DFT results

We ran ωB97M-V//ωB97X-D3(BJ) on the gas-phase dissociative electron attachment e⁻ + MoCp2H → MoCp2 + H⁻ (remark: not checked against measurements) and found that its reaction threshold energy from thermochemistry at 0 K is 1.85 eV.
We ran PBE0-D3(BJ)//ωB97X-D3(BJ) on the process e⁻ + Ir(CO)(PF$_{3}$) → Ir(CO) + PF$_{3}$⁻ (dissociative attachment, gas phase) (remark: not checked against measurements) and found that its reaction threshold energy from thermochemistry at 0 K is 2.12 eV.
When the gas-phase dissociative ionization e⁻ + CuCp(NH3) → CuCp⁺ + NH3 + 2 e⁻ is calculated with B2GP-PLYP-D3(BJ)//ωB97X-D3(BJ) (remark: not checked against measurements), the reaction threshold energy from thermochemistry at 0 K is 9.11 eV.
When the gas-phase dissociative electron attachment e⁻ + AsHPh → AsPh⁻ + H is calculated with CCSD(T)//ωB97X-D3(BJ) (remark: not checked against measurements), the reaction threshold energy from thermochemistry at 0 K is 1.67 eV.
We ran B2GP-PLYP-D3(BJ)//ωB97X-D3(BJ) on the gas-phase dissociative electron attachment e⁻ + GaMe2(nBu) → GaMe(nBu) + CH3⁻ (remark: not checked against measurements) and found that its reaction threshold energy from thermochemistry at 0 K is 3.23 eV.
When the gas-phase dissociative electron attachment e⁻ + Mn(MeCp) → Mn + MeCp⁻ is calculated with PBE0-D3(BJ)//ωB97X-D3(BJ) (remark: not checked against measurements), the reaction threshold energy from thermochemistry at 0 K is 0.93 eV.
We ran PBE0-D3(BJ)//ωB97X-D3(BJ) on the gas-phase dissociative ionization e⁻ + SiEt3 → SiEt2 + C2H5⁺ + 2 e⁻ (remark: not checked against measurements) and found that its reaction threshold energy from thermochemistry at 0 K is 10.78 eV.
When the Cl⁻ + CHBr⁺ ion-pair channel of gas-phase CHClBr under electron impact is calculated with PBE0-D3(BJ)//ωB97X-D3(BJ) (remark: not checked against measurements), the reaction threshold energy from thermochemistry at 0 K is 9.25 eV.
We ran PBE0-D3(BJ)//ωB97X-D3(BJ) on the gas-phase dissociative ionization e⁻ + tBuOH → CH3C(CH2)(CH3)OH + H⁺ + 2 e⁻ (parent molecule: tert-butanol) and found that its reaction threshold energy from thermochemistry at 0 K is 17.83 eV.
When the gas-phase dissociative electron attachment e⁻ + Ti(NMe2)2 → Ti(NMe2) + NMe2⁻ is calculated with r²SCAN-D4//ωB97X-D3(BJ) (remark: not checked against measurements; a ground state's spin is unsure), the reaction threshold energy from thermochemistry at 0 K is 3.08 eV.
When dissociative electron ionisation of an isolated RhCl(PF3) molecule into Rh(PF3)⁺, atomic chlorine and 2 outgoing electrons is calculated with B2GP-PLYP-D3(BJ)//ωB97X-D3(BJ) (remark: not checked against measurements; a ground state's spin is unsure), the reaction threshold energy from thermochemistry at 0 K is 10.95 eV.
When the gas-phase DI channel e⁻ + HfH$_{3}$(SH) → 2e⁻ + HfH$_{2}$(SH)⁺ + H is calculated with PBE0-D3(BJ)//ωB97X-D3(BJ) (remark: not checked against measurements), the reaction threshold energy from thermochemistry at 0 K is 10.33 eV.
We ran PBE0-D3(BJ)//ωB97X-D3(BJ) on the gas-phase dissociative electron attachment e⁻ + SOF → SF + O⁻ (remark: not checked against measurements) and found that its reaction threshold energy from thermochemistry at 0 K is 4.02 eV.
We ran PBE0-D3(BJ)//ωB97X-D3(BJ) on the gas-phase dissociative electron attachment e⁻ + SiMeI3 → SiI3 + CH3⁻ (remark: not checked against measurements) and found that its reaction threshold energy from thermochemistry at 0 K is 3.56 eV.
When the gas-phase dissociative electron attachment e⁻ + ZnEt2(NH3) → ZnEt(NH3)⁻ (as loosely held pieces) + C2H5 is calculated with B2GP-PLYP-D3(BJ)//ωB97X-D3(BJ) (remark: not checked against measurements), the reaction threshold energy from thermochemistry at 0 K is 2.12 eV.
We ran PBE0-D3(BJ)//ωB97X-D3(BJ) on the gas-phase dissociative electron attachment e⁻ + Et2S → CH3CH2SCH2⁻ + CH3 (parent molecule: diethyl sulfide) (remark: not checked against measurements) and found that its reaction threshold energy from thermochemistry at 0 K is 2.87 eV.
When the gas-phase dissociative ionization e⁻ + SiMe3(NHSiMe3) → SiMe3⁺ + NHSiMe3 + 2 e⁻ is calculated with CCSD(T)//ωB97X-D3(BJ) (remark: not checked against measurements), the reaction threshold energy from thermochemistry at 0 K is 11.27 eV.
When the gas-phase ion-pair formation e⁻ + ZrCl3(OSiMe3) → ZrCl2(OSiMe3)⁺ (rearranged) + Cl⁻ + e⁻ is calculated with r²SCAN-D4//ωB97X-D3(BJ) (remark: not checked against measurements), the reaction threshold energy from thermochemistry at 0 K is 8.09 eV.
When the gas-phase dissociative ionization e⁻ + ZnMe(OMe) → Zn(OMe) + CH3⁺ + 2 e⁻ is calculated with B2GP-PLYP-D3(BJ)//ωB97X-D3(BJ) (remark: not checked against measurements), the reaction threshold energy from thermochemistry at 0 K is 12.93 eV.
When the I⁻ + SiHF⁺ ion-pair channel of gas-phase SiHFI under electron impact is calculated with r²SCAN-D4//ωB97X-D3(BJ) (remark: not checked against measurements), the reaction threshold energy from thermochemistry at 0 K is 8.48 eV.
We ran B2GP-PLYP-D3(BJ)//ωB97X-D3(BJ) on the gas-phase dissociative ionization e⁻ + IrCp(C2H4) → Ir(C2H4)⁺ + Cp + 2 e⁻ (remark: not checked against measurements) and found that its reaction threshold energy from thermochemistry at 0 K is 11.70 eV.
When the dissociative attachment process e + GeCl$_{3}$(OAc) → Cl⁻ + GeCl$_{2}$(OAc) in the gas phase is calculated with r²SCAN-D4//ωB97X-D3(BJ) (remark: not checked against measurements), the reaction threshold energy from thermochemistry at 0 K is 0.09 eV.
We ran B2GP-PLYP-D3(BJ)//ωB97X-D3(BJ) on the gas-phase EI fragmentation pathway OsO$_{3}$F$_{2}$ + e⁻ → OsO$_{3}$F + F⁺ + 2e⁻ (remark: not checked against measurements) and found that its reaction threshold energy from thermochemistry at 0 K is 20.91 eV.
We ran B2GP-PLYP-D3(BJ)//ωB97X-D3(BJ) on the gas-phase EI fragmentation pathway WHF$_{2}$ + e⁻ → WF$_{2}$ + H⁺ + 2e⁻ (remark: not checked against measurements; a ground state's spin is unsure) and found that its reaction threshold energy from thermochemistry at 0 K is 16.01 eV.
When the dissociative attachment process e + WH$_{3}$ → H⁻ + WH$_{2}$ in the gas phase is calculated with CCSD(T)//ωB97X-D3(BJ) (remark: not checked against measurements), the reaction threshold energy from thermochemistry at 0 K is 2.15 eV.
We ran PBE0-D3(BJ)//ωB97X-D3(BJ) on the gas-phase dissociative electron attachment e⁻ + Si(OMe)3(O2CH) → Si(OMe)2(O2CH) + OCH3⁻ (remark: not checked against measurements) and found that its reaction threshold energy from thermochemistry at 0 K is 3.36 eV.
When the gas-phase ion-pair formation e⁻ + GaCl(NEt2) → Ga(NEt2)⁺ + Cl⁻ + e⁻ is calculated with ωB97M-V//ωB97X-D3(BJ) (remark: not checked against measurements), the reaction threshold energy from thermochemistry at 0 K is 6.05 eV.
We ran B2GP-PLYP-D3(BJ)//ωB97X-D3(BJ) on the process e⁻ + SnH(OH)$_{2}$ → SnH(OH) + OH⁻ (dissociative attachment, gas phase) (remark: not checked against measurements) and found that its reaction threshold energy from thermochemistry at 0 K is 0.59 eV.
We ran r²SCAN-D4//ωB97X-D3(BJ) on the dissociative attachment process e + WO$_{2}$I → I⁻ + WO$_{2}$ in the gas phase (remark: not checked against measurements) and found that its reaction threshold energy from thermochemistry at 0 K is 0.56 eV.
We ran ωB97M-V//ωB97X-D3(BJ) on the gas-phase ion-pair formation e⁻ + WF5(NEt2) → WF5⁻ + NEt2⁺ (rearranged) + e⁻ (remark: not checked against measurements) and found that its reaction threshold energy from thermochemistry at 0 K is 5.72 eV.
We ran CCSD(T)//ωB97X-D3(BJ) on dissociative electron attachment to gas-phase TaHF yielding TaF⁻ + H (remark: not checked against measurements; a ground state's spin is unsure) and found that its reaction threshold energy from thermochemistry at 0 K is 2.08 eV.
When the gas-phase dissociative electron attachment e⁻ + WOBr3 → WBr3 + O⁻ is calculated with r²SCAN-D4//ωB97X-D3(BJ) (remark: not checked against measurements), the reaction threshold energy from thermochemistry at 0 K is 5.80 eV.